Compound; Space group; System; Theory; Remark; Result
Sc3TiNi2; P4/mmm; -; DFT-HSE06; -; theoretical band gap 0.00 eV
GaTeSiAs; -; 2D slab, 2L, θ = 180°, Te atop As; HSE06+D3; doubtful; electron affinity 4.37 eV
AgAlS2; P3m1; -; DFT-r2SCAN; -; mean electron mass 0.22 electron masses
InSb2Se; -; sheet, two layers, turned 180°, Sb over Se; mBEEF; doubtful; work function 5.53 eV